Calculated properties

According to DFT-r2SCAN, an Ge atom inserted into amorphous Zr2Al2O7 (in the 0 charge state, mean over the most stable site of each cell) (remark: this method missed its lab check; a learned potential made the glass) has a d_NN of Ge of 1.92 Å.